amorphous SiO2 with 4.1 OH groups/nm², C atom (in a molecule with no bond to the surface; bonded to 3 H and N; one of 6 alike) of intact adsorbed ZrCp(NMe2)3, coverage 0.69 × 10¹⁴ cm⁻² / HSE06 ΔSCF on r2SCAN+rVV10 geometries (remark: its lab check passed, but had no case like this; one small patch, and a learned potential made the glass; the surface is metastable, as it has a lower form; at best metastable, as a reacted form is lower) / C 1s binding energy (referenced to the vacuum level of the adsorbate-free surface, calibrated to one measured line): 291.34 eV
interstitial Cl in amorphous In-Ga oxide (In:Ga = 2:1), charge -1, as a chloride ion, with Cl bonded to In at 2.47 Å, Ga at 2.70 Å, In at 2.83 Å / DFT-r2SCAN (remark: a learned potential made the glass) / ω_max of the defect (harmonic, host fixed): 278 cm⁻¹ / Bader effective charge of that Cl: -0.67 e
pristine W(110), methoxo(methyl)bis(methylcyclopentadienyl)hafnium adsorbed on a full inhibitor layer of aniline (bound by aniline → C6H6N* + ½ H2; 2.0 per nm²), surface cell area 1.48 nm² / rev-vdW-DF2//r2SCAN+rVV10 (remark: not checked against measurements) / energy change on adsorption of the intact molecule (negative if bound): -0.93 eV
aqueous [VF(H2O)5]⁺, octahedral, quartet / B3LYP-D4/C-PCM with no outer waters / highest harmonic frequency: 3828 cm⁻¹